Calculated properties

1. a free-standing (101) film of 8 cation layers cut from polar orthorhombic (Pca21) ZrO2, polar axis c, with 1 × (O replaced by 2 F) on each face per 37 Å² cell, faces named by its polarization as cut: r2SCAN+rVV10 (remark: not checked against measurements; the film left that phase as it relaxed, and what it became depends on the search; the bare film is only metastable) ΔE per O → 2 F exchange vs. the bare slab (HF in, H2O out, negative if favorable) -3.746 eV
2. a free-standing (110) film of 8 cation layers cut from tetragonal (P42/nmc) HfO2, indexed on a 3.6 × 3.6 × 5.2 Å cell, with 2 H2O taken up on each face per 26 Å² cell: r2SCAN on r2SCAN+rVV10 geometries (remark: the same calculation in r2SCAN+rVV10 missed its lab check; the bare film is only metastable; it may have no barrier to the lower form; only metastable) E_ads per H2O on the clean slab (negative if exothermic) -1.731 eV